First-principles data

- HfCdCl6 (R3): MACE-MPA-0+D3(BJ) (machine-learned potential) (remark: without LO-TO splitting) highest zone-center phonon 312 cm⁻¹
- Co2CrSi (Fm-3m), (110) surface, 4.0 Å film: DFT-PBE surface energy 2.15 J/m²
- (1 0 0) SiGe surface (Iba2), 10.2 Å layer with hydrogen surface passivation: DFT (LDA) ionization energy 4.27 eV
- Ir4ZnAlB4 (C2/m), (110) surface, 11.3 Å film: DFT-r2SCAN work function 4.85 eV
- GeSi2C2Sn (P3m1), neutral C vacancy defect (Vac_C) (next to 1 Si), 24-atom cell, chemical potentials of the pure elements: DFT-PBE formation energy 0.66 eV
- Mg2AgCuAs2 (P-4m2), (001) surface, 19.9 Å film: DFT-PBE mean distance to the nearest neighbour 2.717 Å, distance between the film's outermost nuclei 17.28 Å, shortest distance between two atoms 2.659 Å
- Nb2CN (P-6m2), (11-20) surface, 6.0 Å film: DFT-PBEsol density of states within about 0.2 eV of the Fermi level 0.646 states/eV per atom
- (1 1 0) calcium metavanadate surface (C2/m), 6.8 Å thick film: DFT-PBE ionization energy 7.52 eV
- (1 0 0) CoTiZrSi2 surface (I-4m2), 3.8 Å thick film: DFT-PBEsol work function 3.76 eV
- MoTiC (P3m1): PET-OMat-S (machine-learned potential) (remark: without LO-TO splitting) highest zone-center phonon 683 cm⁻¹
- Ge2BiSb3Te8 (Pm): HSE06@PBE (remark: doubtful: the step to a band edge, which was taken from another method's bands, may not hold here) calculated band gap 0.43 eV
- NiPdGe2 (Pmn2_1): PW91 (remark: doubtful: it includes the strain energy of another functional's geometry) formation energy -0.27 eV per atom
- (0 0 1) zirconium orthogermanate surface (I4_1/a), 7.9 Å thick film: DFT-PBEsol electron affinity 3.73 eV
- Ga3Nb2Hf3 (P6_3/mcm), neutral Hf antisite on the Nb site (Hf_Nb), simulation box of 32 atoms: DFT (LDA) mean outward shift of the defect site's first shell of neighbours 0.026 Å, largest shift of a host atom 0.034 Å
- SnTaSe4 (P-3m1), neutral F interstitial (F_i), 24-atom cell, chemical potentials of the pure elements: r2SCAN+D3(BJ) formation energy -1.94 eV
- CuPt-ordered In2PAs, substitutional Ge on the In site (Ge_In) (next to 3 As and 1 P), 1 in every 14 substituted: LAK calculated widest gap near the Fermi level 0.811 eV, calculated gap between filled and empty levels 0.000 eV
- (0 0 1) TiHf2C3 surface (Immm), 4.8 Å thick film: DFT-PBEsol work function 3.57 eV
- (11-20) GaInP2 surface (P3m1), 8.0 Å thick film: DFT-r2SCAN surface energy 0.64 J/m²
- MgAl2 (I4/mmm), neutral Al-on-Mg antisite, 27-atom cell, Mg-rich: DFT-PBE formation energy -0.05 eV
- zincblende zinc monoxide: SevenNet-0+D3(BJ) (machine-learned potential) formation energy -1.47 eV per atom; vs lab value: ZnO (P63mc): formation enthalpy = -350.46 kJ/mol, or -1.8161 eV/atom (single crystal, 298.15 K, calorimetry)
- (0 0 1) zirconium surface (Fm-3m), 11.2 Å thick film: DFT-r2SCAN mean distance to the nearest neighbour 3.105 Å, distance between the film's outermost nuclei 8.812 Å, shortest distance between two atoms 3.080 Å
- Cd4S3Se (P3m1), neutral S vacancy (site 3 of 3), 32-atom cell: DFT-PBEsol mean outward shift of the defect site's first shell of neighbours -0.236 Å, largest shift of a host atom 0.752 Å
- Pb3CdSe4 (Pm-3m): DFT-PBE (remark: doubtful: the cell and its end members may not have kept one structure) energy of mixing from PbSe and CdSe in the Fm-3m structure 34.48 meV/atom
- Hg5S3Te2 (R3m): DFT-r2SCAN volume 29.7 Å³ per atom